Computed values

[r2SCAN] In2MgLa2 [P4/mbm]: mean Bader basin volume (La) = 27.8 Å³, mean Bader basin volume (Mg) = 16.2 Å³, mean Bader basin volume (In) = 41.3 Å³
[r²SCAN+rVV10] YYbSe3 [Cmcm]: mean Bader basin volume (Yb) = 15.0 Å³, mean Bader basin volume (Y) = 15.4 Å³, mean Bader basin volume (Se) = 31.7 Å³